{"formula": "hexagonal BN", "xc": "HSE06 hybrid DFT", "calculated VBM–CBM gap [eV]": 4.87, "observed": "band gap 5.97 eV (hexagonal, bulk)"}
{"formula": "Mg4RhAg2", "sg": "R-3m", "xc": "r2SCAN meta-GGA", "imaginary part of the dielectric constant due to interband transitions at 3 eV": 7.0, "imaginary part of the dielectric constant due to interband transitions at 5 eV": 3.1}
{"formula": "Sr2In3Ge", "sg": "Cm", "xc": "r2SCAN meta-GGA", "L*": 81, "colour parameter a*": -3, "CIELAB b*": 0.00, "CIELAB chroma": 3}
{"formula": "Rb2TcCl5F", "sg": "I4mm, #107", "xc": "r2SCAN+rVV10", "mean Rb Bader volume [Å³]": 27.0, "mean Tc Bader volume [Å³]": 11.9, "mean Cl Bader volume [Å³]": 29.3, "mean F Bader volume [Å³]": 18.6}
{"formula": "TaNb14Sb", "sg": "P4/mmm, #123", "xc": "r2SCAN meta-GGA", "N(E_F) including spin-orbit coupling [per eV per atom]": 1.10}
{"formula": "SrMn(PO4)2", "sg": "P-3, #147", "xc": "r2SCAN+U", "C11 [GPa]": 150, "C12 [GPa]": 17.2, "C13 [GPa]": 43.3, "C33 [GPa]": 87.9, "C44 [GPa]": 50.9, "C14 [GPa]": 7.7}
{"formula": "Y2Bi2O7", "sg": "Cm, #8", "xc": "r2SCAN meta-GGA", "mean Y Bader volume [Å³]": 12.8, "mean Bi Bader volume [Å³]": 17.1, "mean O Bader volume [Å³]": 14.1}
{"formula": "BaMn3(BO3)4", "sg": "R32", "xc": "r2SCAN+U", "manganese site moment [μB]": 3.21}
{"formula": "Ru2Ir3", "sg": "C2/c, #15", "xc": "r2SCAN meta-GGA", "calculated VBM–CBM gap [eV]": 0.00}
{"formula": "ordered SrPt2Sb0.5As1.5", "sg": "P-4m2, #115", "xc": "r2SCAN meta-GGA", "Sr 4d PDOS at E_F (states/eV/Sr atom)": 0.37, "Pt 5d PDOS at E_F (states/eV/Pt atom)": 0.45, "Sb 5s PDOS at E_F (states/eV/Sb atom)": 0.088, "Sb 5p PDOS at E_F (states/eV/Sb atom)": 0.35, "As 4s PDOS at E_F (states/eV/As atom)": 0.065, "As 4p PDOS at E_F (states/eV/As atom)": 0.53}
{"formula": "Nb12Pt3In", "sg": "Pmmm, #47", "xc": "r2SCAN meta-GGA", "mean Nb Bader volume [Å³]": 15.9, "mean Pt Bader volume [Å³]": 23.4, "mean In Bader volume [Å³]": 20.4}
{"formula": "Mg2VNi3Bi3", "sg": "Cc", "xc": "r2SCAN meta-GGA", "average Bader charge of Mg [e]": 1.59, "average Bader charge of V [e]": 1.04, "average Bader charge of Ni [e]": -0.84, "average Bader charge of Bi [e]": -0.56}